Neutral antisite In on the Pd sublattice (site 1 of 6) in Au1 In4 Pd15 [P4/mmm] (supercell of 40 atoms) was studied in r2SCAN+SOC (remark: doubtful), where its average DOS within approximately ±0.4 eV of the Fermi level equals 0.654 states/eV per atom.
Within HSE06, Pd substituting for Cu in stannite Cu2HgGeS4 [I-42m] (1 in 8) is found to have a calculated max. energy gap near EF of 0.262 eV and a calculated energy separation between the highest filled and lowest empty states of 0.000 eV. In experiments on undoped Cu2HgGeS4 (high-temperature orthorhombic, Pmn21), the band gap is 1.6 eV.
Within HSE06, Ru on the Ti site in beta-Al2TiO5 (doped with 25% ruthenium) (remark: doubtful: two programs disagree under PBEsol) is found to have a maximum site-projected spin moment of 1.285 μ_B.
A neutral Nb vacancy defect (next to 8 Nb) in Mo1 Nb3 [Fm-3m] (Mo-rich limit, 32-atom supercell) was studied in HSE06 (remark: doubtful: it includes the strain energy of another functional's geometry), where its formation energy E_f equals 2.45 eV.